DFT results

ωB97M-V//ωB97X-D3(BJ) predicts that the gas-phase dissociation BMe2(NHMe)⁺ → BMe2⁺ + NHMe (remark: not checked against measurements) has a 0 K dissociation energy of 2.52 eV. ωB97M-V//ωB97X-D3(BJ) gives the gas-phase dissociation Ir(hfac)(C2H4)⁺ → Ir(C2H4) + hfac⁺ (rearranged) (hfac: hexafluoroacetylacetonato) (remark: not checked against measurements) a 0 K dissociation energy of 6.24 eV. ωB97M-V//ωB97X-D3(BJ) predicts that the gas-phase dissociation SnMe3(OMe)⁺ → SnMe3 + OCH3⁺ (rearranged) (remark: not checked against measurements) has a 0 K dissociation energy of 2.09 eV. ωB97M-V//ωB97X-D3(BJ) gives the gas-phase dissociation IrCp(C2Me2)⁺ → Ir(C2Me2)⁺ + Cp (C2Me2: 2-butyne) (remark: not checked against measurements; a ground state's spin is unsure) a 0 K dissociation energy of 4.63 eV.